Calculated properties

W(CH3)3* → W(CH3)2* + CH3* on W(110) was studied in optB88-vdW//rev-vdW-DF2 (remark: the same calculation in rev-vdW-DF2 missed its lab check), where its transition-state energy relative to the adsorbed reactant equals 0.18 eV. the elementary step CH2C(C)CH2* + * → CH2C(C)CH* + H* on RuAl(100) with Al termination was studied in optB88-vdW//rev-vdW-DF2 (remark: the same calculation in rev-vdW-DF2 missed its lab check), where its transition-state energy relative to the adsorbed reactant equals 1.94 eV. the reaction CH3O* → CH3* + O* on Ru(10-15) was studied in RPBE//rev-vdW-DF2, where its transition-state energy relative to the adsorbed reactant equals 1.47 eV. the reaction SiH2I2* → SiH2I* + I* on Si-terminated PtSi(011) (axes b < a < c) precovered with 3.8 CH2CHCH2 per nm² (1.58 nm² cell) was studied in RPBE//rev-vdW-DF2 (remark: the barrier may be too high, as the path starts above the reactants' lowest state; the reactant is unbound in this method, so this means little), where its transition-state energy relative to the adsorbed reactant equals 1.20 eV. the H-transfer step from adsorbed NH2NH to the Cu(111) surface, NH2NH* → NHNH* + H* was studied in optB88-vdW//rev-vdW-DF2 (remark: the same calculation in rev-vdW-DF2 missed its lab check), where its transition-state energy relative to the adsorbed reactant equals 1.53 eV. Within optB88-vdW//rev-vdW-DF2, the reaction Al(C2H5)F* → AlF* + C2H5* on Al-terminated γ-TiAl(110) (remark: the same calculation in rev-vdW-DF2 missed its lab check; the top lies below the separated reactants or products) is found to have a transition-state energy relative to the adsorbed reactant of 0.51 eV. the reaction cyclo[C(CH2CH3)(SiI)CHCHCHCH]* → cyclo[C(CH2CH3)(Si)CHCHCHCH]* + I* on Ru/Si-terminated CsCl-type RuSi(110) was studied in optB88-vdW//rev-vdW-DF2 (remark: the same calculation in rev-vdW-DF2 missed its lab check; close to its periodic image, so may depend on the cell's size; DFT didn't follow the whole path), where its transition-state energy relative to the adsorbed reactant equals 0.26 eV. *OH → *H + *O on TiSi2(021) (C49 phase, Si-terminated, a < c < b) was studied in r2SCAN+rVV10//rev-vdW-DF2 (remark: the same calculation in rev-vdW-DF2 missed its lab check), where its transition-state energy relative to the adsorbed reactant equals 1.02 eV. SiBrN(CH3)2(ads) → N(CH3)2(ads) + SiBr(ads) on hexagonal MoSi2(10-11) (Si termination) was studied in rev-vdW-DF2 (remark: this method missed its lab check; the saddle has no imaginary mode on a rigid slab; the surface itself rearranges), where its transition-state energy relative to the adsorbed reactant equals 0.46 eV. dissociation of adsorbed cyclo[C(CHCH2)CHCHCHCHCH] into cyclo[C(CHCH)CHCHCHCHCH]* and H* on Mo(110) was studied in optB88-vdW//rev-vdW-DF2 (remark: the same calculation in rev-vdW-DF2 missed its lab check), where its transition-state energy relative to the adsorbed reactant equals 0.65 eV and its transition-state energy referenced to the vapor-phase reactant equals -3.09 eV. Within optB88-vdW//rev-vdW-DF2, the bond-breaking step CH3CO* → CH2CO* + hydrogen adatom on iridium (111) with a preadsorbed CO density of 7.8 nm⁻² (1.03 nm² cell) (remark: the same calculation in rev-vdW-DF2 missed its lab check on clean surfaces' barriers; the layer rearranges into a higher form than its reference, and a lower one may exist) is found to have a transition-state energy relative to the adsorbed reactant of 1.43 eV, a reverse barrier referenced to the products adsorbed separately of 0.74 eV and a ΔE_a,app (covered − clean), with gas-phase reference states of 0.76 eV. the reaction RhCp(CO)2* → RhCp(CO)* + CO* on Rh(111) precovered with 5.7 NH per nm² (1.57 nm² cell) was studied in rev-vdW-DF2 (remark: this method missed its lab check on clean surfaces' barriers), where its transition-state energy relative to the adsorbed reactant equals 0.29 eV, its transition-state energy referenced to the vapor-phase reactant equals -2.16 eV and its ΔE_a,app (covered − clean), with gas-phase reference states equals 0.96 eV. the reaction SiI2N(C(CH3)(NCH(CH3)2))(CH(CH3)2)* → SiIN(C(CH3)(NCH(CH3)2))(CH(CH3)2)* + I* on Si-terminated NiSi2(111) was studied in r2SCAN+rVV10//rev-vdW-DF2 (remark: the same calculation in rev-vdW-DF2 missed its lab check), where its transition-state energy relative to the adsorbed reactant equals 0.43 eV. Within rev-vdW-DF2, the dissociation of SiBrI3* into SiBrI2* and I* on the Si-terminated TiSi(210) surface (lattice parameters b < c < a) (remark: this method missed its lab check; an adsorbate has partly split; it probably has a faster way to split; further bonds break past the saddle) is found to have a transition-state energy relative to the adsorbed reactant of 0.14 eV. Within r2SCAN+rVV10//rev-vdW-DF2, CH3I(ads) → CH3(ads) + I(ads) on TiN(100) with mixed N/Ti termination (remark: the same calculation in rev-vdW-DF2 missed its lab check) is found to have a transition-state energy relative to the adsorbed reactant of 0.05 eV and a transition-state energy referenced to the vapor-phase reactant of -0.58 eV. Within r2SCAN+rVV10//rev-vdW-DF2, the elementary step CH3CCH2* + * → CH3CCH* + H* on Al3Ti(110) with Al termination (remark: the same calculation in rev-vdW-DF2 missed its lab check) is found to have a transition-state energy relative to the adsorbed reactant of 0.52 eV. the elementary step SiH3CH3* + * → SiH2CH3* + H* on Mo3Si(110) with Si termination was studied in r2SCAN+rVV10//rev-vdW-DF2 (remark: the same calculation in rev-vdW-DF2 missed its lab check), where its transition-state energy relative to the adsorbed reactant equals 0.26 eV and its transition-state energy referenced to the vapor-phase reactant equals -1.28 eV. Within rev-vdW-DF2, the reaction Mo(NH3)F3* → Mo(NH2)(HF)F2* on Mo/N-terminated β-Mo2N(001) (remark: this method missed its lab check) is found to have a transition-state energy relative to the adsorbed reactant of 1.08 eV. the reaction Ni(CH2CHCH2)2* → Ni(CH2CHCH2)* + CH2CHCH2* on Ni(111) was studied in rev-vdW-DF2 (remark: this method missed its lab check; close to its periodic image, so may depend on the cell's size; it probably has a faster way to split; DFT didn't follow the whole path), where its transition-state energy relative to the adsorbed reactant equals 0.36 eV and its transition-state energy referenced to the vapor-phase reactant equals -1.72 eV. Within rev-vdW-DF2, CH3CH2CH2CH3* → CH3CH2CH2CH2* + H* on the Ni/Si-terminated NiSi(010) surface (lattice parameters b < a < c) (remark: this method missed its lab check) is found to have a transition-state energy relative to the adsorbed reactant of 1.23 eV and a transition-state energy referenced to the vapor-phase reactant of 0.83 eV. Within r2SCAN+rVV10//rev-vdW-DF2, the reaction CH2CHCC* → CHCHCC* + H* on Al/Co-terminated CoAl(110) (remark: the same calculation in rev-vdW-DF2 missed its lab check; the slab's lower magnetic state isn't used) is found to have a transition-state energy relative to the adsorbed reactant of 0.18 eV. I atom transfer from adsorbed SiBrI to the Si-terminated (112) surface of tetragonal WSi2, leaving SiBr* was studied in RPBE//rev-vdW-DF2 (remark: the saddle is mainly another motion than the bond's breaking), where its transition-state energy relative to the adsorbed reactant equals 0.07 eV. the reaction Ta((CH3)3CN)(N(CH3)2)* → Ta((CH3)3CN)* + N(CH3)2* on Si-terminated TaSi2(10-12) was studied in rev-vdW-DF2 (remark: this method missed its lab check; the barrier may be too low, as DFT didn't follow the whole path), where its transition-state energy relative to the adsorbed reactant equals 1.18 eV. the elementary step CH_ads → C_ads + H_ads at the Si-terminated NbSi2(10-12) surface was studied in rev-vdW-DF2 (remark: this method missed its lab check), where its transition-state energy relative to the adsorbed reactant equals 1.52 eV. Within rev-vdW-DF2, AlClI2(ads) → AlClI(ads) + I(ads) on IrAl(110) with mixed Al/Ir termination (remark: this method missed its lab check) is found to have a transition-state energy relative to the adsorbed reactant of 0.03 eV and a transition-state energy referenced to the vapor-phase reactant of -3.18 eV. Within optB88-vdW//rev-vdW-DF2, the elementary step Ta(CH3O)3(NH3)* → Ta(CH3O)3(NH2)* + H* on the N-terminated (10-11) surface of ε-phase TaN (remark: the same calculation in rev-vdW-DF2 missed its lab check) is found to have a transition-state energy relative to the adsorbed reactant of 0.44 eV. Within RPBE//rev-vdW-DF2, CHC(O)CHCO* → OCCHCO* + CH* on Co(0001) is found to have a transition-state energy relative to the adsorbed reactant of 0.26 eV. Within rev-vdW-DF2, dissociation of adsorbed CH3CHCH2 into CH2CHCH2* and H* on Al-terminated θ-CuAl2(001) (remark: this method missed its lab check) is found to have a transition-state energy relative to the adsorbed reactant of 1.29 eV and a transition-state energy referenced to the vapor-phase reactant of 0.20 eV. Within RPBE//rev-vdW-DF2, the reaction SiHCl* → SiH* + Cl* on Si-terminated ZrSi2(021) (axes c < a < b) is found to have a transition-state energy relative to the adsorbed reactant of 0.59 eV. Within r2SCAN+rVV10//rev-vdW-DF2, the reaction chain-C6* → CCCC* + C2* on Ni-terminated δ-Ni2Si(100) (axes b < a < c) (chain-C6: a chain of bare carbon atoms) (remark: the same calculation in rev-vdW-DF2 missed its lab check) is found to have a transition-state energy relative to the adsorbed reactant of 1.29 eV.